First-principles data

* clean RuAl(110), surface Ru atom (bonded to H, 6 Al and 4 Ru, and to Al of the adsorbate; 0.1 Å above the adsorbate-free surface's top heavy atom) beside reacted AlHMe2 (split into C2H6Al (on Ru) and H (on Ru)), surface coverage 1.00 nm⁻²: r2SCAN ΔSCF on r2SCAN+rVV10 geometries (remark: its lab check passed, but had no case like this; other products may be lower) Ru 3d5/2 BE shift from the substrate signal 0.09 eV, Ru 3d5/2 XPS shift due to initial-state effects, measured from the substrate's own peak 0.06 eV, final-state contribution to the Ru 3d5/2 core-level shift relative to the substrate peak 0.03 eV